formula	system	functional	remark	result
interfacial Si dangling bond (O₂Si back-bonds) at the Si(110)/SiO2 interface	1.4 Å into the amorphous SiO2 from interface 1, total charge +1, reaction: Si-H + H in a bond of the channel → bare Si + H2	r2SCAN + harmonic transition-state theory	one path at one site in one model; only H's modes are counted; no tunnelling; the same calculation in HSE06 missed its lab check	forward-rate isotope ratio, H over D, at T = 125 °C 3.2; forward-rate isotope ratio, H over D, at T = 400 °C 2.1; hydrogen/deuterium rate ratio of the back reaction at 125 °C 3.4; hydrogen/deuterium rate ratio of the back reaction at 400 °C 2.5
a regular Ga-O bond near the interface of amorphous HfO2 on amorphous InGaZn4O7	2.1 Å into the amorphous InGaZn4O7 from interface 1, total charge 0, reaction: Ga-O + H2 → Ga-H + H-O	r2SCAN + harmonic transition-state theory	one path at one site in one model; only H's modes are counted; no tunnelling; not checked against measurements	forward-rate isotope ratio, H over D, at T = 125 °C 2.3; forward-rate isotope ratio, H over D, at T = 400 °C 2.0
Si2N2O/Si(001) interface	Si dangling bond (backed by three Si, a centre of the Pb family) near the interface, 0.8 Å into the Si from interface 1, total charge 0, reaction: Si-H + H2O → Si-OH + H2	r2SCAN + harmonic transition-state theory	one path at one site in one model; the bonds that change differ from those named; only H's modes are counted; no tunnelling; not checked against measurements	forward-rate isotope ratio, H over D, at T = 125 °C 1.8; forward-rate isotope ratio, H over D, at T = 400 °C 1.5; hydrogen/deuterium rate ratio of the back reaction at 125 °C 1.0; hydrogen/deuterium rate ratio of the back reaction at 400 °C 1.4
oxygen vacancy near the interface of a HfO2/SiO2 bilayer on (001)-oriented Si0.75Ge0.25 strained to the lattice parameter of Si	0.3 Å into the Si0.75Ge0.25 from interface 1, the upper (001) face of Si0.75Ge0.25 against SiO2, total charge 0, reaction: among the atoms of Si-Si + HCl, a step that breaks Si-Si and O-H and forms Si-H and Si-H	r2SCAN + harmonic transition-state theory	one path at one site in one model; a more direct path may be much lower; only H's modes are counted; no tunnelling; not checked against measurements	forward-rate isotope ratio, H over D, at T = 125 °C 3.5; forward-rate isotope ratio, H over D, at T = 400 °C 2.1
vacant O site near the boundary between non-crystalline SiO2 and non-crystalline InGaZnO4	2.2 Å into the amorphous InGaZnO4 from interface 2, total charge +2, reaction: H in the O vacancy + H on a nearby anion → the vacancy + H2	r2SCAN + harmonic transition-state theory	one path at one site in one model; the reactants have a lower arrangement; only H's modes are counted; no tunnelling; not checked against measurements	forward-rate isotope ratio, H over D, at T = 125 °C 2.2; forward-rate isotope ratio, H over D, at T = 400 °C 1.7
O vacancy near the interface of HfO2/SiO2 on Si(001)	4.5 Å into the amorphous HfO2 from interface 2, the first interface of SiO2 with HfO2, total charge +1, reaction: H in the O vacancy → the vacancy + H on a nearby anion	r2SCAN + harmonic transition-state theory	one path at one site in one model; only H's modes are counted; no tunnelling; not checked against measurements	forward-rate isotope ratio, H over D, at T = 125 °C 2.1; forward-rate isotope ratio, H over D, at T = 400 °C 1.7; hydrogen/deuterium rate ratio of the back reaction at 125 °C 4.2; hydrogen/deuterium rate ratio of the back reaction at 400 °C 2.5
O vacancy near the o-Hf0.5Zr0.5O2(100)/a-SiO2 interface	0.7 Å into the orthorhombic Hf0.5Zr0.5O2 from interface 1, total charge +2, reaction: H in the O vacancy + H on a nearby anion → the vacancy + H2	r2SCAN + harmonic transition-state theory	one path at one site in one model; only H's modes are counted; no tunnelling; not checked against measurements	forward-rate isotope ratio, H over D, at T = 125 °C 3.1; forward-rate isotope ratio, H over D, at T = 400 °C 2.2; hydrogen/deuterium rate ratio of the back reaction at 125 °C 2.4; hydrogen/deuterium rate ratio of the back reaction at 400 °C 2.1
intact Zn–O bond near the amorphous HfO2/amorphous In3GaZn2O8 interface	0.9 Å into the amorphous HfO2 from interface 1, total charge 0, reaction: among the atoms of Zn-O + HF, a step that breaks O-H and Hf-O and forms Zn-O, O-Hf and O-H	r2SCAN + harmonic transition-state theory	one path at one site in one model; a more direct path may be much lower; more than one step, with one saddle converged; only H's modes are counted; no tunnelling; not checked against measurements	forward-rate isotope ratio, H over D, at T = 125 °C 2.1; forward-rate isotope ratio, H over D, at T = 400 °C 1.7; hydrogen/deuterium rate ratio of the back reaction at 125 °C 2.2; hydrogen/deuterium rate ratio of the back reaction at 400 °C 1.8
a regular Al-O bond near the interface of amorphous Al2O3 on amorphous InGaZn4O7	2.9 Å into the amorphous Al2O3 from interface 1, total charge 0, reaction: Al-O + H2 → Al-H + H-O	r2SCAN + harmonic transition-state theory	one path at one site in one model; the reactants have a lower arrangement; only H's modes are counted, with one too many at the saddle; no tunnelling; not checked against measurements	forward-rate isotope ratio, H over D, at T = 125 °C 1.3; forward-rate isotope ratio, H over D, at T = 400 °C 1.2
oxygen vacancy near the Al2O3/GaN(0001) interface	1.1 Å into the amorphous Al2O3 from interface 1, the Ga face, (0001), of GaN against Al2O3, total charge 0, reaction: the O vacancy + H2 → 2 H on its cations	r2SCAN + harmonic transition-state theory	one path at one site in one model; only H's modes are counted, with one too many at the saddle; no tunnelling; not checked against measurements	forward-rate isotope ratio, H over D, at T = 125 °C 1.1; forward-rate isotope ratio, H over D, at T = 400 °C 1.1; hydrogen/deuterium rate ratio of the back reaction at 125 °C 0.7; hydrogen/deuterium rate ratio of the back reaction at 400 °C 0.8
(Ga2Al)≡N• dangling bond near the Si3N4/polar Al0.25Ga0.75N interfaces	0.8 Å into the Al0.25Ga0.75N from interface 2, the N face, (000-1), of Al0.25Ga0.75N against Si3N4, total charge +1, reaction: N-H + H on an anion → bare N + H2	r2SCAN + harmonic transition-state theory	one path at one site in one model; an end point may not be fully relaxed; the path dips below its start; more than one step, with one saddle converged; a lower spin state wasn't relaxed; only H's modes are counted; no tunnelling; not checked against measurements	forward-rate isotope ratio, H over D, at T = 125 °C 12.4; forward-rate isotope ratio, H over D, at T = 400 °C 4.2
a Si dangling bond (backed by three N) near the interface of Si3N4 on the polar faces of GaN	5.1 Å into the amorphous Si3N4 from interface 2, the N face, (000-1), of GaN against Si3N4, total charge 0, reaction: Si• + H2 → Si-H + H	r2SCAN + harmonic transition-state theory	one path at one site in one model; only H's modes are counted; no tunnelling; not checked against measurements	forward-rate isotope ratio, H over D, at T = 125 °C 4.5; forward-rate isotope ratio, H over D, at T = 400 °C 2.8; hydrogen/deuterium rate ratio of the back reaction at 125 °C 1.9; hydrogen/deuterium rate ratio of the back reaction at 400 °C 1.6